First-principles data

We ran r²SCAN on Cs₃GaF₆ [I4/mmm, tetragonal] and found that its theoretical band gap Eg is 6.41 eV.
When Pb₃Hg₃S₂Te₄ [P3m1, trigonal] is calculated with LAK (remark: doubtful: it includes the strain energy of another functional's geometry), the ΔEf is -0.19 eV atom⁻¹.